{"formula": "Mg4TiSiO8", "sg": "F-43m", "xc": "DFT-LDA", "calculated band-gap energy [eV]": 4.62}
{"formula": "Al3B5N8", "sg": "Pmm2", "case": "at 3 gigapascals", "xc": "HSE06@PBE", "calculated band-gap energy [eV]": 4.32}
{"formula": "rhombohedral Sb2Se3", "sg": "R-3m", "xc": "HSEsol", "remark": "doubtful: the step to a band edge, which was taken from another method's bands, may not hold here", "calculated band-gap energy [eV]": 0.00, "measured": "Sb2Se3 (phase not stated): band gap 1.2 eV (direct, approximate value)"}
{"formula": "antiperovskite Li3OBr", "sg": "Pm-3m", "xc": "HSE06@PBE", "calculated band-gap energy [eV]": 6.00}